First-principles data

When a neutral H interstitial in CdZn7SeTe7 (Pm) (32-atom cell) is calculated with HSE, the calculated widest band gap in the vicinity of the Fermi level is 1.463 eV and the calculated E_LUMO − E_HOMO is 0.000 eV.
We ran r²SCAN on Te at the Sb position in Cu₃SbS₄ (Pmn2₁) (1 in 4) and found that its density of electronic states g(E) within roughly 0.4 eV on either side of the Fermi level is 0.316 states/eV per atom.
We ran LDA on the (1 1 0) MgZr₂Rh surface (P4mm) (9.1 Å film) and found that its WF is 4.1 eV.
We ran optB86b-vdW on a 2D sheet of Hf₃S₂Se₃Te (Cm) (2 layers) and found that its CBM depth below vacuum is 5.0 eV.